With r2SCAN+rVV10, we obtain for the band of the symmetric Ru-C stretch of CH bonded to two C and Ru (one mode per cell) at the reacting site after the step O-H* + RuCp2 → O-Ru(C5H5)* + CpH on hydroxylated α-Al2O3(0001) surface with 15.3 bridging OH groups per nm² (1.4 nm² cell) (remark: such values missed their lab check in r2SCAN+rVV10; the product may have lower forms; less sure, as it couples to atoms that were held) a harmonic wavenumber of 430 cm-1 and a harmonic wavenumber with D in place of H of 410 cm-1.
With DFT (PBEsol), we obtain for the band of the rock of CH3 bonded to N (mixed with the antisymmetric deformation of CH3 bonded to N; the highest in wavenumber of 3 such; 3 modes per cell) at the reacting site after the step La-O-H* + Hf(NMe2)4 → La-O-Hf(NMe2)3* + HNMe2 (earlier: LaCp3 binds at O-H and loses Cp as CpH, then H2O replaces the grafted group's Cp with OH, releasing CpH (twice)) on (101) surface of α-cristobalite SiO2 with 4.9 Q³ silanols/nm² (1.6 nm² cell) (remark: such values missed their lab check in r2SCAN+rVV10; another conformer than in r2SCAN+rVV10; other bonds also changed, which the equation doesn't show; the product may have lower forms) a harmonic wavenumber (intensity-weighted mean) of 1227 cm-1.
With rev-vdW-DF2, we obtain for the band of the O-H stretch of hydrogen-bonded OH bonded to Al and In (one mode per cell) at the reacting site before the step O-H* + O-AlCl2* → (O)2AlCl* + HCl (earlier: AlCl3 monomer binds at O-H and loses Cl as HCl) on amorphous InGaZnO4 with 6.9 OH/nm² (1.2 nm² cell) (remark: such values missed their lab check in r2SCAN+rVV10; one small patch, and a learned potential made the glass; other bonds also changed, which the equation doesn't show) a harmonic wavenumber of 2938 cm-1.
With DFT (PBEsol), we obtain for the band of the symmetric Ge-H stretch of GeH3 bonded to Si (one mode per cell) at the reacting site after the step Ge2H6(g) → GeH3* + GeH3* (at the two atoms of one dimer (bare Si and bare Ge)) on otherwise H-terminated Si(001)-2×1 (2.4 nm² cell) (remark: the product may have lower forms) a harmonic wavenumber of 2056 cm-1.
Calculations on the band of the rock of NH2 bonded to two Hf (3 modes per cell) at the reacting site before the step N-H* + HfCl4 → N-HfCl3* + HCl on aminated monoclinic HfO2(001) with surface densities of 3.8 bridging NH2/nm² and 3.8 bridging OH/nm² (1.1 nm² cell) with rev-vdW-DF2 (remark: such values missed their lab check in r2SCAN+rVV10) yield a harmonic wavenumber (intensity-weighted mean) of 573 cm-1.
With r2SCAN+rVV10, we obtain for the band of the C-C stretch of CH bonded to two C and Ru (the lower in wavenumber of 2 such; one mode per cell) at the reacting site after the step RuCp2 → Ru(C5H5)* + C5H5* on clean Al(111) (1.1 nm² cell) (remark: such values missed their lab check in r2SCAN+rVV10; the product may have lower forms) a harmonic wavenumber of 1121 cm-1 and a harmonic wavenumber with D in place of H of 1064 cm-1.
With rev-vdW-DF2, we obtain for the band of the Si-H stretch of SiH bonded to three Mo (one mode per cell) at the reacting site before the step Cl* + SiH3* → SiH3Cl (earlier: SiH3Cl dissociates at its bond to Cl) on clean Mo(110) (1.1 nm² cell) (remark: such values missed their lab check in r2SCAN+rVV10) a harmonic wavenumber of 2126 cm-1.
Calculations on the band of the antisymmetric C-H stretch of CH2 bonded to C and Zn (mixed with the antisymmetric C-H stretch of CH3 bonded to C; one mode per cell) at the reacting site after the step ZnEt2 → ZnEt* + Et* on clean Ir(111) (1.0 nm² cell) with r2SCAN+rVV10 (remark: such values missed their lab check in r2SCAN+rVV10; noisy force constants; the product may have lower forms) yield a harmonic wavenumber of 3078 cm-1, an anharmonic wavenumber (Morse estimate) of 2946 cm-1 and a harmonic wavenumber with D in place of H of 2279 cm-1.
Calculations on the band of the rock of CH3 bonded to C (mixed with the Mo-N stretch of N bonded to C and Mo; the highest in wavenumber of 4 such; one mode per cell) at the reacting site after the step N-H* + Mo(NtBu)2(NMe2)2 → N-Mo(NtBu)2(NMe2)* + HNMe2 on β-Si3N4(0001) with 6.0 NH2 and 6.0 NH per nm² (1.5 nm² cell) with DFT (PBEsol) (remark: such values missed their lab check in r2SCAN+rVV10; the product may have lower forms) yield a harmonic wavenumber of 1132 cm-1.
Calculations on the band of the antisymmetric N-C stretch of CH3 bonded to N (mixed with the rock of CH3 bonded to N; the higher in wavenumber of 2 such; 4 modes per cell) at the reacting site after the step Hf(NMe2)4 → Hf(NMe2)3* + NMe2* on clean Ru(0001) (1.0 nm² cell) with r2SCAN+rVV10 (remark: such values missed their lab check in r2SCAN+rVV10; the product may have lower forms) yield a harmonic wavenumber (intensity-weighted mean) of 1166 cm-1.
With PBEsol at r2SCAN's lattice, we obtain for a complex of fluorine replacing nitrogen and beryllium replacing gallium in hexagonal gallium nitride (charge +1, Cs symmetry, local vibrational mode: the 2nd highest of 5) (remark: may lie within the host's longitudinal optical band) a harmonic wavenumber of 773 cm-1.
Calculations on C on O's site next to Ga on In's site in bixbyite In2O3 (Ia-3) (charge +4, C1 symmetry, local vibrational mode: the 3rd highest of 3 found about its light atoms, mainly a stretch of Ga-C) with PBEsol at r2SCAN's lattice (remark: its lab check passed, but had no case like this; the defect has a further local mode, which wasn't calculated) yield a harmonic wavenumber of 783 cm-1.
Calculations on a complex of a hydrogen interstitial and the tin vacancy in α-tin monoxide (charge -1, C1 but nearly Cs symmetry, local vibrational mode: the highest of 3, mainly a stretch of O-H) with PBEsol at r2SCAN's lattice yield a harmonic wavenumber of 3507 cm-1.
Calculations on Si on Hf's site next to a vacancy of O in HfZrO4 (Pc) (polar orthorhombic phase, Hf and Zr in alternate (001) planes, charge +2, at a 3-fold site of O, C1 symmetry, local vibrational mode: the 2nd highest of 2) with RPBE at r2SCAN's lattice (remark: its lab check passed, but had no case like this; may lie within the host's longitudinal optical band) yield a harmonic wavenumber of 793 cm-1.